We ran r²SCAN+rVV10 on SiMe3(NHSiMe3) adsorbed on fluorinated wurtzite ZnO(10-10), with 11.9 F per nm² (0.50 intact molecules per nm²) (remark: the surface is metastable, as it has a lower form; a bond of the surface opens) and found that its shortest N-Zn bond length between adsorbate and surface is 2.02 Å, its maximum change in Si–N bond length upon adsorption is 0.087 Å, its maximum change in Si–C bond length upon adsorption is -0.016 Å and its maximum change in N–H bond length upon adsorption is 0.013 Å.

We ran r²SCAN+rVV10 on SiMe2(NMe2)2 adsorbed on amorphous InGaZnO4 with 6.9 OH per nm² (coverage 0.86 per nm², intact) (remark: one small patch, and a learned potential made the glass; the surface is metastable, as it has a lower form; a bond of the surface opens) and found that its shortest N-Zn bond length between adsorbate and surface is 2.13 Å, its minimum H-bond length, surface O-H···N (H···acceptor distance) is 1.73 Å, its maximum change in Si–N bond length upon adsorption is 0.092 Å, its maximum change in C–N bond length upon adsorption is 0.045 Å and its maximum change in Si–C bond length upon adsorption is -0.021 Å.